Computed values

Task: estimate the GGA-PBEsol result for ordered Sn0.5Ge0.5Pb2 [Cm] (uniaxially strained by -1% along [010]).
Answer: DOS near E_F (about ±0.2 eV) 0.223 states/eV per atom, strain-induced change in total energy 0.358 meV per atom and axial stress under uniaxial loading (tensile positive) -0.300 GPa

Q: What does LDA give for AgCu2Al4 [R-3m] (at p = 2 GPa)?
A: The DOS near E_F (about ±0.2 eV) is 0.281 states/eV per atom.

Q: What does GGA-PBEsol give for Ta3W2 [C2/m]?
A: The DOS near E_F (about ±0.2 eV) is 0.815 states/eV per atom, the Hill shear modulus is 77.93 GPa, the VRH-averaged elastic modulus E is 211.8 GPa, the Hill-averaged Poisson ratio is 0.359, the polycrystalline longitudinal sound velocity is 4.423 km s⁻¹ and the v_t (polycrystal) is 2.076 km s⁻¹.
Measurements on Ta0.6W0.4 (alloy, Im-3m) find a Young's modulus of 290 GPa (polycrystal, powder metallurgy, read from smoothed curve).

Q: What does GGA-PBEsol give for La2Pt4InSn3 [P-4m2] (remark: doubtful)?
A: The DOS near E_F (about ±0.2 eV) is 0.533 states/eV per atom.

Q: What does GGA-PBEsol give for MnRu2Co3 [C2/m] (same cell size and shape as MnFe2Co3)?
A: The DOS near E_F (about ±0.2 eV) is 1.405 states/eV per atom, the spin polarization ratio near the Fermi energy is -7.84 % and the maximum atom-resolved spin moment is 1.934 μB.

Task: estimate the HSE result for MoAl8 [I4/mmm].
Answer: DOS near E_F (about ±0.2 eV) 0.427 states/eV per atom

Task: estimate the OFR2 result for La2Pt2Pd4B [I4/mmm] (-1% biaxial strain in the (001) plane).
Answer: DOS near E_F (about ±0.2 eV) 0.412 states/eV per atom

Q: What does optB88-vdW give for Mg2AlSi2 [Immm] (uniaxially strained by -0.8% along [010])?
A: The DOS near E_F (about ±0.2 eV) is 0.343 states/eV per atom.

Q: What does LDA give for TaWMo4RhIr [Pmm2]?
A: The DOS near E_F (about ±0.2 eV) is 1.144 states/eV per atom.

Q: What does LDA give for PtMo2Se4Te2 [P3m1]?
A: The DOS near E_F (about ±0.2 eV) is 0.328 states/eV per atom.

Q: What does SCAN give for Nb5MoPt4 [P4/mmm]?
A: The DOS near E_F (about ±0.2 eV) is 0.894 states/eV per atom.

Q: What does HSE give for Sr2Cu3O5 [Cmmm] (-0.8% uniaxial strain along [100])?
A: The DOS near E_F (about ±0.2 eV) is 0.233 states/eV per atom, the strain-induced change in total energy is 0.006 meV per atom and the axial stress under uniaxial loading (tensile positive) is -0.197 GPa.

Task: estimate the LAK result for HfNi2Si2 [I4/mmm] (uniaxially strained by +1.5% along [100]).
Answer: DOS near E_F (about ±0.2 eV) 0.479 states/eV per atom

Q: What does vdW-DF-cx give for PdNiAuIn [Pmmm]?
A: The DOS near E_F (about ±0.2 eV) is 0.268 states/eV per atom.

Task: estimate the AM05 result for L12 Pt3Sn [Pm-3m] (uniaxially strained by -1% along [111]).
Answer: DOS near E_F (about ±0.2 eV) 0.305 states/eV per atom, mean Fermi speed 3.093 10⁵ m/s, strain-induced change in total energy 1.102 meV per atom and axial stress under uniaxial loading (tensile positive) -2.214 GPa

Task: estimate the r²SCAN result for cubic perovskite SrFeO3 [Pm-3m].
Answer: DOS near E_F (about ±0.2 eV) 0.158 states/eV per atom, spin polarization ratio near the Fermi energy 17.25 % and maximum atom-resolved spin moment 3.327 μB
As measured, SrFeO3 (Pm-3m) has an ordered moment of 2.7 μB (cubic perovskite, for Fe, 77 K, stoichiometric, helical order).

Q: What does HSE give for Sc4AuAg2Al [R-3m] (same cell size and shape as Sc4AuAg2In)?
A: The DOS near E_F (about ±0.2 eV) is 0.571 states/eV per atom, the Hill shear modulus is 37.72 GPa, the VRH-averaged elastic modulus E is 97.48 GPa, the elastic stiffness constant C11 is 138.4 GPa, the elastic stiffness constant C12 is 55.28 GPa and the elastic stiffness constant C13 is 39.68 GPa.

Task: estimate the GGA-PBEsol result for AuIn3Bi3 [Fmm2] (same cell size and shape as CuIn3Bi3).
Answer: DOS near E_F (about ±0.2 eV) 0.445 states/eV per atom

Q: What does r²SCAN give for Zn2InSb2 [I4/mmm] (+2.4% biaxial strain in the (110) plane)?
A: The DOS near E_F (about ±0.2 eV) is 0.297 states/eV per atom, the strain-induced change in total energy is 2.361 meV per atom and the average of the two in-plane principal stresses (tension taken as positive) is 0.724 GPa.

Q: What does r²SCAN give for Y2OsPt3Si4 [P-4m2]?
A: The DOS near E_F (about ±0.2 eV) is 0.286 states/eV per atom.

Task: estimate the MS-B86bl result for Ru7Rh2Ni [P3m1] (-3% biaxial strain parallel to (0001)).
Answer: DOS near E_F (about ±0.2 eV) 0.913 states/eV per atom

Task: estimate the r²SCAN result for D019 Fe3Ga [P63/mmc] (-2% uniaxial strain along [0001]).
Answer: DOS near E_F (about ±0.2 eV) 0.524 states/eV per atom, spin polarization ratio near the Fermi energy -31.14 % and maximum atom-resolved spin moment 2.480 μB
As measured, unstrained Fe3Ga (Fm-3m) has an ordered moment of 1.5 μB (for Fe, 298 K, site A).

Task: estimate the GGA-PBEsol result for Co2Pt [P-3m1] (+2% biaxial strain in the (0001) plane).
Answer: DOS near E_F (about ±0.2 eV) 0.910 states/eV per atom, mean Fermi speed 3.819 10⁵ m/s, spin polarization ratio near the Fermi energy -61.02 %, maximum atom-resolved spin moment 1.787 μB, orbital part of the moment on the most strongly magnetic element 0.093 μB and strain-induced change in total energy 14.83 meV per atom

Task: estimate the LDA result for Ir4N [Pm-3m].
Answer: DOS near E_F (about ±0.2 eV) 1.363 states/eV per atom